| formula | system | theory | remark | removal energy of the most easily removed site found, with surface species providing any ligands [eV] |
|---|---|---|---|---|
| copper (110) surface, bare before adsorption, with 16.7 × 10¹⁴ F atoms/cm² adsorbed | removal of one surface atom as CuF2(g), 0.72 nm² surface cell | RPBE//r2SCAN+rVV10 | not checked against measurements; a rebuilt layer, which a real surface needn't reach; an upper bound | 1.63 |